Simulation summary

When the (F_O + N_O) complex in HfO2 (Pca21) (charge -1, spin 1/2, on the O site with 3 Hf at a mean 2.10 Å and the O site with 4 Hf at a mean 2.18 Å, about C1 symmetry, nucleus: Hf with 7 O at 2.06 to 2.25 Å, 3.15 Å from the atom with the most spin) is calculated with DD-PBE0 on HSE06 geometries (remark: hardly checked against measurements for such a metal; this charge is never the stable one; the electron may be partly the host's own; the orbital term is left out, and may be large; the isotropic part lacks core polarization), the isotropic ¹⁷⁷Hf hyperfine coupling a is -3.95 MHz and the axial ¹⁷⁷Hf hyperfine coupling b (A∥ = a + 2b) is 8.64 MHz.